Computed values

With r²SCAN, we obtain for a niobium dopant on a silicon site in Ni2Si (Pnma, No. 62) (element-rich limits at μ_i = μ_i(pure element) or where a vacancy formation energy reaches zero, other compounds neglected) (remark: not checked against measurements) a solution energy of Nb under Ni-rich conditions, relative to bulk Nb of 0.28 eV and a solution energy of Nb under Si-rich conditions, relative to bulk Nb of 1.86 eV. Calculations on TiO2-terminated tetragonal SrTiO3 (001), originally clean, after adsorbing 14.9 HCl per square nanometre (1.21 nm² slab cell) with r2SCAN+rVV10 (remark: a rebuilt layer, which a real surface needn't reach) yield an average Bader charge before modification on lifted surface Ti bonded to 2 added Cl of 2.29 e, a mean Bader charge after the modification, lifted surface Ti bonded to 2 Cl of the added atoms of 2.25 e, a ⟨d(Ti–O)⟩ before modification (unbroken back bonds, lifted surface Ti bound to 2 added Cl) of 1.929 Å and a mean interatomic distance r(Ti–O) in the modified structure for intact back bonds of outward-displaced surface Ti coordinated by 2 added Cl of 1.943 Å. Calculations on the reaction N-H* + SiCl4 → N-SiCl3* + HCl (first ligand exchange) on (0001) surface of β-Si3N4 covered by 6.0 NH2 and 6.0 NH per nm² (in-plane supercell area 1.50 nm²) with transition-state theory on RPBE//r2SCAN+rVV10 (remark: r2SCAN+rVV10 missed its lab check on barriers; a lower path may exist; this method's largest rise lies between other states) yield a log rate (base 10, s⁻¹ per free site) with the gas at 1 Torr as the initial state, at 100 °C of -10.2, a log rate (base 10, s⁻¹ per free site) with the gas at 1 Torr as the initial state, at 200 °C of -7.8, a log rate (base 10, s⁻¹ per free site) with the gas at 1 Torr as the initial state, at 300 °C of -6.3 and a log rate (base 10, s⁻¹ per free site) with the gas at 1 Torr as the initial state, at 400 °C of -5.2. With RPBE on r2SCAN geometries, we obtain for vacancy-assisted vanadium migration in Ru2Al3 (I4/mmm, No. 139) (occupying the Ru lattice site, associated with a missing Ru atom) (remark: the same calculation in r2SCAN missed its lab check; an upper bound) an activation energy for diffusion with a frozen-in vacancy concentration of 2.82 eV. With HSE06, we obtain for C on Si's site near the interface of nitrided SiO2 on the polar faces of 4H-SiC (3.2 Å into the 4H-SiC from interface 1, the Si face, (0001), of 4H-SiC against nitrided SiO2, at a site bonded to 4 C, Fermi level at the VBM of 4H-SiC, against graphite and Si) (remark: one site in one model; not checked against measurements) a formation energy (q = +1) of 3.86 eV, a formation energy (q = 0) of 4.36 eV and a formation energy (q = -1) of 7.10 eV. Calculations on a gold dopant on a silicon site in 3C-SiC (F-43m, No. 216) (3C polytype, charge -2, spin 1/2, about Cs symmetry, nucleus: Si with 4 C at 1.81 to 1.90 Å, 4.99 Å from the atom with the most spin) with HSE06 yield a Voronoi spin population of the atom of 0.010 electrons, a s contribution to the site's PAW-sphere spin magnetisation of 0.001 electrons, a site-projected net spin of p character (PAW sphere) of 0.001 electrons and a d-orbital spin population in the atom's PAW sphere of 0.002 electrons. Calculations on the reaction N-TiBr3* + NH3 → N-TiBr2(NH2)* + HBr (co-reactant's ligand exchange; following N-H* + TiBr4 → N-TiBr3* + HBr; the grafted Ti is bonded to one N and two NH of the surface) on TiN(111), with a full layer of NH in the places of the next N (0.93 nm² cell) with r2SCAN+rVV10 yield a Ti-N bond length of the newly formed bond in the product of 1.89 Å and a H-N bond length of the newly formed bond in the product of 1.02 Å. Calculations on a Si dangling bond (backed by three Si, a centre of the Pb family) near the interface of SiO2 on (110) silicon (0.8 Å into the Si from interface 2, total charge 0, reaction: Si• + H2 → Si-H + H) with LC-ωPBE (remark: one path at one site in one model; the same calculation in HSE06 missed its lab check) yield a reaction energy from isolated reactants to isolated products of 1.08 eV. With HSE06 on r2SCAN geometries, we obtain for crystalline BAs (F-43m) containing 6.25 Be_B impurities per hundred B sites (2.3×10²¹ cm⁻³) (neutral dopants arranged periodically, fixed undoped r2SCAN cell, without spin-orbit interaction) (remark: not checked against measurements) a scattering potential of the dopant for valence band holes (product of cell volume and r.m.s. matrix element, wave vector change 0.93 Å⁻¹, 0.52 eV from the band edge) of 83 eV Å³. With HSE06-D3(BJ)//r2SCAN+rVV10, we obtain for the etch step CF3I(g) → CF3 (on 1 O) + I (on 1 Al), with the surface's O-Al and O-Al formed (CF3I breaking its C-I bond) on bare (0001)-oriented α-Al2O3 surface (A_cell = 1.37 nm²) (remark: the saddle may be that of another motion) a calculated band gap of the thin slab at the transition state, including surface states of 1.07 eV. Calculations on the hydrogen–zinc complex (H_i–Zn_Al) in wurtzite AlN (P63mc, No. 186) (spin state with total moment 1 μB for defect charge +1 and 0 μB for defect charge 0) with HSE06 (remark: such energies were too low in their lab check) yield a vertical emission energy for radiative electron capture at charge state +1 of 4.91 eV and a vertical absorption energy for exciting a valence band electron to the defect at charge +1 of 0.68 eV. With HSE06, we obtain for a chromium dopant on a silicon site in sinoite (Si2N2O) (charge 0, spin 1, about C1 symmetry, nucleus: Si with 1 O at 1.62 Å and 3 N at 1.71 to 1.73 Å, 3.0 Å from the atom with the most spin) (remark: the isotropic part lacks core polarization) a ²⁹Si HFC A_xx (principal value of smallest magnitude) of -7.95 MHz, a ²⁹Si principal hyperfine coupling constant (intermediate in magnitude) of -8.12 MHz and a ²⁹Si principal hyperfine coupling constant of largest magnitude of -11.3 MHz.